{"compound": "trigonal Rh4NiCu", "space_group": "P3m1", "system": "-2.4% uniaxial strain parallel to [0001]", "method": "DFT-PBEsol", "mean transverse normal strain [%]": 0.735}
{"compound": "orthorhombic ordered BaPdSe0.5S1.5", "space_group": "Ima2", "method": "DFT-PBEsol", "total-energy difference E − E(ordered Pm) [meV per atom]": -0.906}
{"compound": "Nb2ReTe6", "space_group": "C2/m", "method": "r²SCAN+D3(BJ)", "density [g/cm³]": 7.953, "mean NN distance [Å]": 2.715, "lattice parameter along the a axis [Å]": 17.46, "b-axis length [Å]": 3.590, "lattice constant c [Å]": 8.221, "angle between the a and c axes of the conventional cell [°]": 112.8}
{"compound": "orthorhombic WO3", "space_group": "Pbcn", "system": "under biaxial strain of -2% in the (001) plane", "method": "DFT-HSE06", "computed band gap [eV]": 2.75, "lab value": "unstrained WO3 (phase not stated): band gap = 2.8 eV (orthorhombic)"}